Relaxed structures from a DFT study of these cases:
- B on Si's site with added H near the interface of HfO2/SiO2 on Si0.75Ge0.25(001) strained to Si
- B on Si's site near the interface of HfO2/SiO2 on Si0.75Ge0.25(001) strained to Si

They can include metastable forms and reference structures, such as a clean host or a free molecule. Learned potentials proposed many of the starting structures, and made any amorphous part.

A periodic cell (BGe22H5Hf33O130Si99, charge -1, net moment 1 μB), relaxed in r2SCAN:
290
Lattice="10.8885 0 0 0 10.8885 0 1.0626 -0.3853 38.1647" pbc="T T T"
O 2.825 2.793 0.056
O 8.287 8.155 0.103
Si 4.032 3.889 0.23
Si 9.454 9.289 0.21
Si 1.583 1.773 0.337
Si 1.972 7.086 0.316
Si 4.042 9.416 0.298
Si 7.185 7.001 0.408
Si 7.484 1.822 0.503
Si 9.124 3.591 0.496
Si 0.211 8.159 1.52
Ge 2.812 0.092 1.564
Si 8.494 0.067 1.646
Si 5.657 2.8 1.614
Si 3.051 5.531 1.648
Ge 5.565 8.199 1.634
Ge 8.286 5.413 1.741
Ge 0.054 2.777 1.771
Si 4.275 1.423 2.963
Ge 1.539 4.236 3.009
Si 9.771 6.815 2.991
Si 1.496 9.548 2.976
Ge 6.996 9.632 2.98
Si 6.9 4.112 3.143
Si 4.317 6.828 3.123
Si 9.751 1.313 3.18
Si 5.591 0.068 4.375
Si 8.331 2.732 4.438
Ge 2.923 2.791 4.397
Si 0.183 5.533 4.445
Si 2.885 8.227 4.371
Ge 8.351 8.173 4.386
Si 0.238 -0.022 4.481
Si 5.637 5.489 4.524
Si 1.571 1.399 5.809
Si 6.957 1.385 5.761
Si 9.718 4.119 5.791
Si 4.23 4.185 5.839
Si 1.557 6.868 5.763
Si 9.713 9.54 5.78
Si 4.27 9.571 5.763
Si 6.964 6.862 5.877
Ge 5.586 2.74 7.143
Ge 8.322 0.002 7.152
Si 2.945 0.059 7.158
Si 0.22 2.773 7.173
Si 8.384 5.498 7.173
Ge 2.985 5.671 7.237
Si 5.472 8.146 7.225
Ge 11.054 8.171 7.164
B 4.149 7.041 8.318
Si 9.759 1.355 8.525
Ge 7.033 4.08 8.537
Si 1.596 4.171 8.527
Si 6.947 9.496 8.537
Ge 1.583 9.556 8.543
Si 4.289 1.369 8.585
Si 9.723 6.804 8.598
H 4.899 6.278 9.02
Ge 3.065 8.085 9.761
Si 5.692 0.019 9.929
Si 11.05 -0.016 9.904
Si 2.948 2.797 9.891
Si 11.11 5.449 9.943
Si 8.346 8.182 9.927
Ge 8.387 2.674 9.954
Si 5.813 5.262 10.143
Si 1.566 1.381 11.126
Si 4.359 9.503 11.217
Si 9.719 4.11 11.279
Si 1.632 6.816 11.252
Si 7.033 6.817 11.326
Si 9.7 9.525 11.341
Si 7.008 1.327 11.392
Si 4.319 4.039 11.406
Ge 2.979 0.062 12.479
Ge 11.071 2.645 12.538
Si 11.141 8.159 12.64
Si 2.988 5.52 12.679
Ge 8.379 5.467 12.721
Ge 5.672 8.178 12.729
Si 8.344 -0.044 12.792
Si 5.671 2.68 12.794
Ge 1.589 4.049 13.876
Si 1.663 9.573 13.868
Si 4.307 1.264 14.086
Si 9.779 1.301 14.058
Si 9.813 6.837 14.088
Si 7.005 4.078 14.159
Si 4.248 6.88 14.174
Ge 7.04 9.495 14.338
Si 2.659 2.464 15.216
Si 10.961 5.184 15.242
Si 0.557 0.155 15.287
Si 8.736 2.956 15.318
Si 5.866 5.738 15.432
Si 3.264 8.725 15.352
Si 5.06 10.355 15.417
Si 8.28 7.813 15.607
O 1.57 1.359 15.751
O 9.844 4.083 15.816
O 7.097 6.72 15.88
H 0.842 5.763 16.365
O 3.085 3.267 16.573
O 8.197 2.184 16.666
O 11.193 10.228 16.704
H 5.293 -0.101 16.827
O 2.469 8.61 16.829
O 5.143 5.396 16.865
O 8.901 8.056 17.127
Si 1.277 9.341 17.67
Si 2.612 3.356 18.11
O 6.494 3.537 18.073
Si 7.879 2.702 18.157
O 1.087 3.95 18.246
O 10.046 5.893 18.175
Si 5.328 4.64 18.265
Si 9.791 7.484 18.357
O 11.218 8.242 18.397
O 9.243 3.447 18.674
O 2.7 1.886 18.758
O 3.842 4.201 18.786
Si 10.521 4.47 18.805
O 1.965 10.244 18.835
O 7.473 1.482 19.121
O 5.947 5.568 19.45
Si 2.068 0.735 19.674
O 9.008 7.72 19.797
O 0.566 1.257 20.047
O 6.669 10.061 20.146
Si 7.536 0.537 20.411
O 10.741 4.716 20.385
O 9.127 0.237 20.623
O 2.921 0.55 21.037
Si 6.384 5.173 20.958
Si 10.397 1.017 21.216
O 7.83 4.521 21.245
Si 9.197 7.974 21.387
Hf 6 8.782 21.463
O 5.283 4.141 21.596
O 6.377 6.643 21.673
O 7.068 1.206 21.8
O 3.25 5.743 21.826
O 10.359 8.941 21.765
Hf 9.721 4.45 21.978
O 10.035 2.401 22.064
O 4.148 8.217 22.051
O 9.326 6.564 22.246
O 7.852 8.55 22.214
O 2.847 3.128 22.325
Si 3.887 4.349 22.349
O 1.548 7.683 22.315
O 11.059 0.269 22.498
Si 3.012 7.17 22.533
O 5.4 10.256 22.733
Hf 3.139 1.019 22.939
O 11.288 4.799 23.308
Hf 0.693 9.222 23.289
Hf 7.578 6.616 23.488
O 2.587 9.94 23.453
Hf 6.576 0.837 23.686
O 4.897 1.939 23.736
O 1.59 1.802 23.899
O 3.838 4.582 24.009
O 6.465 4.99 23.982
Hf 10.434 1.528 24.115
O 8.856 4.849 24.116
O 8.406 1.966 24.165
O 3.343 7.19 24.209
O 5.878 7.597 24.205
Hf 1.842 3.815 24.334
Hf 4.44 9.177 24.283
O 11.458 7.816 24.823
Hf 10.424 6.02 24.891
O 8.723 7.438 24.946
O 10.631 10.59 24.894
O 6.217 10.135 25.05
Hf 5.035 5.907 25.145
O 3.713 0.323 25.22
Hf 7.5 3.591 25.172
O 10.995 3.058 25.419
O 1.374 5.467 25.627
O 6.575 1.659 25.7
Hf 4.536 2.183 25.873
O 2.713 2.999 26.061
O 5.583 3.996 26.093
Hf 2.153 7.304 26.172
O 3.711 8.759 26.188
O 6.693 6.261 26.485
O 3.754 6.009 26.669
O 8.597 9.758 26.681
O 9.785 5.985 26.767
Hf 6.814 -0.253 26.913
Hf 8.293 7.574 26.941
O 1.451 0.762 27.008
O 1.277 9.108 27.028
Hf 10.517 10.407 26.95
O 7.991 3.746 27.064
Hf 3.016 10.461 27.063
O 9.918 1.439 27.194
Hf 0.935 2.702 27.319
O 4.687 0.881 27.51
O 6.483 8.811 27.715
Hf 6.505 4.905 28.052
O 1.942 6.894 28.231
O 9.969 7.937 28.176
O 7.259 1.125 28.348
O 10.385 3.904 28.358
Hf 8.872 2.485 28.538
O 2.234 3.781 28.478
O 4.898 3.665 28.619
Hf 3.376 5.459 28.657
O 8.018 6.163 28.706
Hf 9.951 5.844 28.911
O 5.22 6.381 29.007
O 2.766 9.713 29.027
O 10.613 10.324 29.033
Hf 0.828 8.501 29.139
Hf 5.59 1.871 29.365
O 0.915 1.858 29.503
Hf 5.754 8.323 29.547
O 7.294 3.46 29.56
O 5.404 10.484 29.822
O 3.718 1.502 30.048
O 11.063 6.926 30.269
O 9.272 1.872 30.43
Hf 2.345 2.962 30.362
O 2.893 5.104 30.54
O 7.372 8.2 30.521
Hf 10.891 0.48 30.746
Hf 3.599 10.358 30.682
O 9.53 4.661 30.886
O 4.392 8.465 31.044
O 0.907 9.352 31.046
O 5.838 2.502 31.393
Hf 7.919 3.238 31.556
O 1.936 0.85 31.755
O 1.041 3.678 31.811
Si 10.563 4.497 32.111
Si 7.7 8.394 32.092
O 3.488 3.371 32.227
O 7.058 4.925 32.218
O 9.161 7.829 32.349
Hf 11.154 7.863 32.309
O 9.868 0.088 32.433
O 2.38 7.204 32.416
O 7.454 9.941 32.466
Hf 2.501 5.176 32.626
Si 4.821 2.594 32.672
O 7.79 1.693 32.773
O 11.222 5.805 32.778
O 6.486 7.582 32.903
O 3.196 9.83 32.853
O 4.251 1.105 33.026
Si 8.394 0.238 33.081
Si 2.735 0.47 33.147
O 4.709 5.936 33.09
Hf 4.04 7.944 33.123
O 9.731 3.583 33.202
Si 6.359 5.929 33.241
O 5.429 3.316 33.999
O 11.173 8.726 34.087
O 1.908 0.777 34.459
O 2.43 5.192 34.581
O 7.169 5.83 34.65
O 8.242 0.061 34.701
Si 9.958 3.431 34.873
O 3.4 7.601 34.97
O 11.488 2.882 35.19
O 8.762 2.502 35.395
O 9.619 4.913 35.402
O 9.238 7.467 35.379
O 3.468 2.543 35.458
Si 5.095 2.799 35.535
Si 10.733 8.14 35.524
Si 1.937 1.961 35.585
Si 8.47 6.058 35.616
Si 2.421 6.443 35.61
Si 7.783 1.235 35.718
O 6.171 1.561 35.656
O 11.797 6.97 35.857
O 5.428 3.799 36.774
O 10.799 9.211 36.767
O 1.842 1.277 37.043
O 2.823 5.881 37.077
O 7.854 5.983 37.111
O 8.111 0.778 37.216
H 5.748 9.598 37.245
H 10.672 3.624 37.33
O 3.977 7.944 37.98

A periodic cell (BGe22H5Hf33O130Si99, charge -1, net moment 1 μB), relaxed in r2SCAN:
290
Lattice="10.8885 0 0 0 10.8885 0 1.0626 -0.3853 38.1647" pbc="T T T"
O 2.842 2.799 0.061
O 8.303 8.159 0.112
Si 4.046 3.9 0.234
Si 9.468 9.294 0.218
Si 1.602 1.777 0.343
Si 1.987 7.089 0.323
Si 4.063 9.415 0.302
Si 7.211 6.998 0.424
Si 7.497 1.831 0.506
Si 9.143 3.596 0.503
Si 0.228 8.166 1.528
Ge 2.833 0.093 1.566
Si 5.673 2.815 1.614
Ge 5.584 8.196 1.641
Si 8.505 0.075 1.651
Si 3.061 5.535 1.658
Ge 0.071 2.779 1.777
Ge 8.324 5.419 1.762
Si 4.298 1.427 2.958
Ge 1.549 4.241 3.021
Si 9.813 6.819 3.021
Si 1.515 9.553 2.982
Ge 7.012 9.635 2.984
Si 6.92 4.118 3.146
Si 4.332 6.83 3.131
Si 9.765 1.315 3.184
Si 5.606 0.077 4.373
Si 8.348 2.736 4.439
Ge 2.932 2.783 4.391
Si 2.901 8.229 4.379
Ge 8.37 8.178 4.392
Si 0.253 -0.021 4.483
Si 0.23 5.538 4.492
Si 5.65 5.491 4.526
Si 1.575 1.401 5.813
Si 6.981 1.379 5.76
Si 9.719 4.129 5.804
Si 4.263 4.153 5.828
Si 1.637 6.86 5.821
Si 9.746 9.529 5.79
Si 4.259 9.601 5.757
Si 6.979 6.867 5.875
Ge 8.338 -0.008 7.146
Ge 5.612 2.723 7.147
Si 2.945 0.072 7.162
Si 0.219 2.776 7.172
Si 8.367 5.499 7.192
Si 5.487 8.163 7.21
Ge 11.084 8.154 7.179
Ge 3.081 5.616 7.296
H 5.612 6.645 8.439
Si 9.743 1.369 8.524
Si 1.603 4.152 8.539
B 4.352 6.823 8.513
Si 6.952 9.503 8.539
Si 4.292 1.372 8.588
Ge 6.944 4.154 8.57
Si 9.724 6.801 8.6
Ge 1.635 9.524 8.553
Ge 3.151 8.035 9.81
Si 5.69 0.023 9.929
Si 11.051 -0.032 9.895
Ge 8.342 2.702 9.942
Si 2.934 2.778 9.905
Si 11.113 5.446 9.939
Si 5.47 5.508 9.905
Si 8.325 8.166 9.927
Si 1.546 1.368 11.128
Si 6.924 6.797 11.244
Si 4.377 9.514 11.248
Si 9.709 4.103 11.265
Si 1.635 6.798 11.265
Si 9.687 9.52 11.331
Si 7.005 1.327 11.393
Si 4.29 4.077 11.375
Ge 2.949 0.049 12.48
Ge 11.052 2.64 12.537
Ge 8.299 5.447 12.645
Si 11.125 8.15 12.622
Si 2.965 5.502 12.705
Ge 5.68 8.172 12.742
Si 8.337 -0.046 12.792
Si 5.651 2.69 12.759
Ge 1.555 4.044 13.893
Si 1.636 9.559 13.871
Si 9.735 6.823 14.014
Si 4.284 1.277 14.054
Si 9.765 1.3 14.061
Si 6.973 4.072 14.141
Si 4.234 6.882 14.176
Ge 7.031 9.499 14.345
Si 2.642 2.46 15.215
Si 10.891 5.193 15.205
Si 0.541 0.149 15.291
Si 8.7 2.951 15.307
Si 5.847 5.734 15.428
Si 3.251 8.732 15.35
Si 5.043 10.377 15.398
Si 8.261 7.804 15.595
O 1.572 1.339 15.752
O 9.793 4.092 15.807
O 7.083 6.71 15.88
H 0.747 5.833 16.314
O 3.086 3.253 16.572
O 8.164 2.182 16.657
O 11.18 10.223 16.709
H 5.271 -0.07 16.808
O 2.468 8.621 16.834
O 5.132 5.385 16.863
O 8.91 8.037 17.104
Si 1.269 9.34 17.673
Si 2.604 3.352 18.106
O 6.482 3.533 18.087
Si 7.866 2.696 18.155
O 1.078 3.95 18.225
O 10.036 5.884 18.182
Si 5.317 4.638 18.268
Si 9.787 7.476 18.35
O 11.215 8.233 18.393
O 9.237 3.435 18.662
O 2.687 1.885 18.761
O 3.829 4.201 18.785
Si 10.514 4.458 18.799
O 1.95 10.243 18.842
O 7.468 1.474 19.118
O 5.935 5.57 19.451
Si 2.058 0.735 19.679
O 9.002 7.725 19.788
O 11.445 1.259 20.053
O 6.662 10.059 20.148
Si 7.529 0.535 20.412
O 10.741 4.692 20.38
O 9.12 0.234 20.627
O 2.913 0.55 21.04
Si 6.381 5.173 20.956
Si 10.388 1.016 21.221
O 7.828 4.52 21.237
Si 9.195 7.974 21.379
Hf 5.997 8.78 21.466
O 5.282 4.14 21.597
O 6.375 6.642 21.672
O 7.061 1.207 21.8
O 3.249 5.742 21.828
O 10.36 8.937 21.759
Hf 9.719 4.449 21.976
O 10.027 2.399 22.07
O 4.145 8.217 22.052
O 9.322 6.562 22.236
O 7.852 8.549 22.211
O 2.846 3.127 22.328
O 1.546 7.68 22.318
Si 3.887 4.349 22.351
O 11.049 0.266 22.503
Si 3.01 7.169 22.535
O 5.397 10.256 22.736
Hf 3.137 1.017 22.942
O 11.287 4.799 23.307
Hf 0.689 9.22 23.289
Hf 7.579 6.616 23.487
O 2.583 9.939 23.456
Hf 6.574 0.837 23.688
O 4.895 1.939 23.739
O 1.587 1.801 23.899
O 3.838 4.582 24.011
O 6.465 4.991 23.983
Hf 10.431 1.527 24.12
O 8.855 4.85 24.114
O 8.404 1.965 24.168
O 3.343 7.19 24.211
O 5.878 7.597 24.203
Hf 1.841 3.815 24.334
Hf 4.438 9.177 24.285
O 11.457 7.815 24.826
Hf 10.425 6.019 24.892
O 8.723 7.437 24.945
O 10.631 10.589 24.899
Hf 5.036 5.908 25.146
O 6.216 10.135 25.053
O 3.711 0.323 25.222
Hf 7.499 3.592 25.173
O 10.995 3.059 25.422
O 1.375 5.467 25.627
O 6.574 1.659 25.702
Hf 4.536 2.183 25.876
O 2.712 2.999 26.062
O 5.583 3.997 26.094
Hf 2.152 7.303 26.173
O 3.711 8.759 26.19
O 6.694 6.262 26.486
O 3.755 6.009 26.67
O 8.598 9.758 26.682
O 9.786 5.986 26.768
Hf 6.814 -0.253 26.916
Hf 8.295 7.574 26.941
O 1.452 0.763 27.012
O 1.278 9.108 27.031
Hf 10.518 10.407 26.954
O 7.992 3.747 27.065
Hf 3.017 10.46 27.066
O 9.92 1.44 27.197
Hf 0.937 2.703 27.322
O 4.687 0.881 27.512
O 6.486 8.811 27.719
Hf 6.507 4.906 28.054
O 1.942 6.894 28.233
O 9.971 7.938 28.178
O 7.261 1.126 28.35
O 10.387 3.905 28.36
Hf 8.874 2.486 28.54
O 2.237 3.782 28.481
O 4.901 3.665 28.621
Hf 3.378 5.461 28.659
O 8.021 6.165 28.707
Hf 9.953 5.846 28.913
O 5.222 6.382 29.009
O 2.769 9.713 29.031
O 10.616 10.325 29.037
Hf 0.83 8.502 29.143
Hf 5.594 1.873 29.368
O 0.92 1.859 29.507
O 7.298 3.464 29.563
Hf 5.759 8.323 29.552
O 5.408 10.484 29.825
O 3.723 1.502 30.053
O 11.065 6.928 30.272
O 9.276 1.874 30.432
Hf 2.35 2.964 30.365
O 2.899 5.105 30.543
O 7.376 8.199 30.528
Hf 10.895 0.482 30.75
Hf 3.603 10.358 30.685
O 9.535 4.663 30.89
O 4.397 8.466 31.048
O 0.912 9.353 31.05
O 5.843 2.506 31.395
Hf 7.924 3.241 31.559
O 1.941 0.851 31.76
O 1.047 3.68 31.813
Si 10.569 4.498 32.114
Si 7.706 8.396 32.099
O 3.493 3.373 32.232
O 7.068 4.927 32.231
Hf 11.16 7.864 32.315
O 9.873 0.091 32.438
O 2.387 7.206 32.421
O 9.167 7.832 32.355
O 7.46 9.943 32.471
Hf 2.507 5.177 32.631
Si 4.827 2.596 32.676
O 7.794 1.696 32.776
O 11.229 5.807 32.781
O 6.494 7.584 32.913
O 3.203 9.832 32.857
O 4.258 1.107 33.03
Si 8.399 0.241 33.086
O 4.718 5.938 33.099
Hf 4.047 7.945 33.129
Si 2.742 0.471 33.152
O 9.739 3.583 33.205
Si 6.368 5.931 33.254
O 5.436 3.318 34.003
O 11.179 8.726 34.093
O 1.918 0.778 34.466
O 2.436 5.195 34.587
O 8.247 0.065 34.706
O 7.177 5.835 34.664
Si 9.967 3.433 34.876
O 3.406 7.604 34.975
O 11.497 2.882 35.195
O 8.77 2.506 35.399
O 9.631 4.916 35.403
O 9.246 7.469 35.391
O 3.476 2.546 35.462
Si 5.103 2.805 35.54
Si 10.742 8.143 35.532
Si 1.947 1.963 35.591
Si 8.481 6.059 35.628
Si 2.428 6.445 35.616
Si 7.792 1.24 35.723
O 6.179 1.568 35.664
O 11.805 6.971 35.864
O 5.435 3.81 36.775
O 10.811 9.214 36.774
O 1.856 1.281 37.05
O 2.832 5.885 37.084
O 7.879 5.974 37.127
O 8.123 0.784 37.221
H 5.77 9.595 37.249
H 10.691 3.636 37.338
O 3.997 7.942 37.984

A periodic cell (BGe22H5Hf33O130Si99), relaxed in HSE06:
290
Lattice="10.8885 0 0 0 10.8885 0 1.0626 -0.3853 38.1647" pbc="T T T"
O 2.855 2.764 0.114
Si 4.053 3.866 0.243
O 8.324 8.146 0.166
Si 9.49 9.276 0.22
Si 2.014 7.077 0.306
Si 4.079 9.409 0.309
Si 1.607 1.749 0.352
Si 7.223 6.988 0.427
Si 7.505 1.813 0.512
Si 9.142 3.577 0.521
Si 0.261 8.148 1.516
Ge 2.839 0.071 1.584
Si 8.526 0.061 1.645
Si 5.684 2.792 1.63
Ge 5.594 8.183 1.647
Si 3.071 5.514 1.65
Ge 0.074 2.761 1.784
Ge 8.32 5.401 1.773
Si 4.299 1.412 2.969
Ge 1.561 4.221 3.018
Si 9.849 6.794 2.986
Si 1.526 9.525 2.996
Ge 7.027 9.625 2.971
Si 4.339 6.808 3.125
Si 9.771 1.298 3.189
Si 6.917 4.103 3.16
Ge 8.432 8.181 4.335
Si 5.63 0.068 4.369
Si 8.354 2.723 4.436
Ge 2.94 2.773 4.402
Si 2.908 8.186 4.387
Si 0.265 -0.036 4.483
Si 0.234 5.519 4.481
Si 5.636 5.473 4.536
Si 4.265 9.591 5.741
Si 1.59 1.375 5.819
Si 6.979 1.383 5.76
Si 9.737 4.102 5.792
Si 1.615 6.841 5.827
Si 7.085 6.818 5.792
Si 9.754 9.524 5.783
Si 4.244 4.152 5.858
Si 5.808 8.35 7.03
Ge 8.369 0.019 7.127
Si 2.955 0.041 7.185
Si 0.212 2.741 7.165
Ge 5.609 2.721 7.151
Si 8.404 5.466 7.189
Ge 11.07 8.146 7.177
Ge 2.989 5.563 7.325
H 4.889 7.337 7.905
Si 9.74 1.378 8.534
Si 4.284 1.375 8.591
Si 1.542 4.112 8.556
Ge 6.94 4.161 8.556
Si 9.723 6.794 8.604
Ge 1.605 9.514 8.561
Si 7.038 9.571 8.6
B 4.129 6.621 8.743
Si 5.661 0.023 9.943
Si 11.038 -0.027 9.898
Ge 8.324 2.71 9.938
Si 2.924 2.782 9.906
Si 5.468 5.54 9.855
Ge 3.039 8.02 9.863
Si 11.081 5.432 9.957
Si 8.347 8.158 9.951
Si 1.531 1.376 11.123
Si 6.907 6.804 11.234
Si 4.346 9.495 11.241
Si 4.287 4.118 11.337
Si 9.68 4.101 11.279
Si 1.56 6.798 11.308
Si 9.682 9.533 11.342
Si 6.983 1.337 11.391
Ge 2.937 0.058 12.464
Ge 11.037 2.642 12.536
Ge 8.277 5.462 12.646
Si 5.632 2.727 12.738
Si 2.955 5.521 12.697
Ge 5.669 8.178 12.735
Si 11.083 8.164 12.657
Si 8.321 -0.036 12.783
Ge 1.542 4.061 13.875
Si 1.625 9.574 13.859
Si 4.257 1.305 14.028
Si 9.7 6.833 14.027
Si 9.747 1.302 14.055
Si 6.954 4.09 14.137
Si 4.221 6.898 14.174
Ge 7.019 9.509 14.333
Si 2.621 2.479 15.207
Si 10.872 5.2 15.192
Si 0.528 0.158 15.279
Si 8.678 2.954 15.296
Si 3.245 8.758 15.331
Si 5.827 5.747 15.434
Si 5.035 10.409 15.366
Si 8.24 7.817 15.607
O 1.548 1.357 15.712
O 9.775 4.093 15.761
O 7.051 6.736 15.865
H 0.729 5.829 16.302
O 8.144 2.189 16.639
O 3.058 3.264 16.559
O 11.181 10.232 16.688
H 5.267 -0.038 16.77
O 2.471 8.649 16.807
O 5.12 5.388 16.859
O 8.897 8.046 17.101
Si 1.27 9.356 17.66
Si 7.853 2.703 18.143
Si 2.582 3.363 18.099
O 6.465 3.531 18.057
O 1.064 3.97 18.21
O 10.037 5.901 18.164
Si 5.307 4.635 18.265
Si 9.787 7.488 18.346
O 11.216 8.241 18.355
O 9.22 3.459 18.618
O 2.657 1.894 18.738
O 3.816 4.201 18.765
Si 10.499 4.473 18.792
O 1.948 10.257 18.821
O 7.466 1.485 19.107
O 5.931 5.557 19.443
Si 2.046 0.744 19.671
O 9.017 7.742 19.78
O 11.432 1.248 20.044
O 6.652 10.069 20.129
Si 7.519 0.54 20.402
O 10.711 4.691 20.367
O 9.109 0.243 20.613
O 2.909 0.568 21.02
Si 6.37 5.177 20.957
Si 10.375 1.017 21.215
O 7.812 4.525 21.239
Si 9.191 7.976 21.377
Hf 5.989 8.787 21.451
O 5.266 4.155 21.594
O 6.364 6.649 21.659
O 7.051 1.208 21.787
O 3.238 5.756 21.832
O 10.35 8.933 21.775
Hf 9.703 4.452 21.979
O 4.146 8.224 22.044
O 10.021 2.401 22.058
O 9.307 6.562 22.221
O 7.843 8.545 22.191
O 2.842 3.144 22.33
O 1.551 7.701 22.313
Si 3.877 4.366 22.354
O 11.032 0.269 22.496
Si 3.01 7.185 22.534
O 5.411 10.248 22.734
Hf 3.123 1.031 22.927
O 11.266 4.796 23.306
Hf 0.691 9.23 23.29
O 2.588 9.956 23.443
Hf 7.568 6.625 23.48
Hf 6.569 0.843 23.678
O 4.879 1.927 23.73
O 1.576 1.815 23.878
O 3.832 4.595 24.009
O 6.461 5.002 23.987
Hf 10.428 1.538 24.11
O 8.845 4.858 24.103
O 8.396 1.976 24.162
O 3.342 7.206 24.206
O 5.873 7.599 24.206
Hf 1.834 3.825 24.334
Hf 4.438 9.188 24.285
O 11.453 7.823 24.822
Hf 10.416 6.026 24.886
O 8.718 7.431 24.938
O 10.635 10.608 24.897
O 6.212 10.15 25.052
O 3.704 0.324 25.231
Hf 7.49 3.601 25.176
Hf 5.033 5.911 25.152
O 10.997 3.058 25.419
O 1.367 5.479 25.612
O 6.564 1.672 25.683
Hf 4.527 2.181 25.864
O 2.705 3.001 26.051
O 5.576 4.001 26.095
Hf 2.148 7.31 26.171
O 3.701 8.767 26.185
O 6.69 6.263 26.491
O 3.745 6.019 26.67
O 8.604 9.76 26.679
O 9.78 5.991 26.764
Hf 6.822 -0.25 26.912
Hf 8.296 7.573 26.939
O 1.454 0.767 27.023
O 1.276 9.114 27.034
Hf 10.523 10.422 26.951
O 7.978 3.746 27.071
Hf 3.016 10.463 27.072
O 9.926 1.45 27.207
Hf 0.933 2.705 27.32
O 4.686 0.894 27.509
O 6.501 8.82 27.724
Hf 6.505 4.912 28.059
O 1.933 6.892 28.227
O 9.971 7.926 28.179
O 7.255 1.134 28.34
O 10.381 3.908 28.362
Hf 8.868 2.492 28.542
O 2.238 3.778 28.482
O 4.904 3.677 28.636
Hf 3.374 5.463 28.655
O 8.022 6.167 28.706
Hf 9.954 5.853 28.905
O 5.213 6.393 29.007
O 2.769 9.707 29.036
O 10.618 10.32 29.032
Hf 0.828 8.504 29.138
Hf 5.591 1.875 29.364
O 0.919 1.862 29.526
O 7.295 3.459 29.572
Hf 5.768 8.33 29.554
O 5.401 10.479 29.812
O 3.728 1.501 30.062
O 11.059 6.931 30.274
O 9.263 1.861 30.429
Hf 2.355 2.964 30.365
O 2.89 5.1 30.539
O 7.378 8.212 30.541
Hf 10.89 0.478 30.745
Hf 3.605 10.359 30.685
O 9.543 4.636 30.921
O 0.903 9.35 31.046
O 4.414 8.477 31.06
O 5.855 2.487 31.409
Hf 7.928 3.232 31.561
O 1.946 0.837 31.767
O 1.067 3.677 31.829
Si 10.586 4.484 32.133
Si 7.717 8.403 32.106
O 3.514 3.382 32.224
O 7.08 4.913 32.258
Hf 11.164 7.856 32.305
O 9.883 0.091 32.443
O 2.403 7.205 32.424
O 9.176 7.841 32.363
O 7.471 9.946 32.492
Hf 2.519 5.179 32.622
Si 4.831 2.592 32.678
O 7.819 1.7 32.8
O 11.245 5.802 32.776
O 6.514 7.583 32.923
O 3.218 9.833 32.864
O 4.252 1.114 33.047
Si 8.416 0.242 33.094
O 4.74 5.947 33.112
Hf 4.062 7.946 33.125
Si 2.745 0.466 33.156
O 9.783 3.574 33.245
Si 6.388 5.934 33.263
O 5.429 3.303 34.017
O 11.192 8.701 34.101
O 1.926 0.775 34.474
O 2.448 5.198 34.584
O 8.27 0.061 34.717
O 7.195 5.84 34.678
Si 9.992 3.422 34.902
O 3.427 7.607 34.981
O 11.516 2.871 35.252
O 8.803 2.491 35.435
O 9.638 4.897 35.443
O 9.273 7.451 35.422
O 3.491 2.52 35.505
Si 5.115 2.78 35.544
Si 10.767 8.125 35.536
Si 1.962 1.942 35.608
Si 8.497 6.048 35.637
Si 2.454 6.446 35.605
Si 7.813 1.233 35.727
O 6.202 1.558 35.672
O 11.838 6.972 35.895
O 5.445 3.769 36.801
O 10.823 9.194 36.789
O 1.877 1.246 37.066
O 2.866 5.88 37.076
O 7.888 5.977 37.139
O 8.12 0.779 37.236
H 5.794 9.604 37.272
H 10.691 3.633 37.366
O 4.023 7.936 37.998
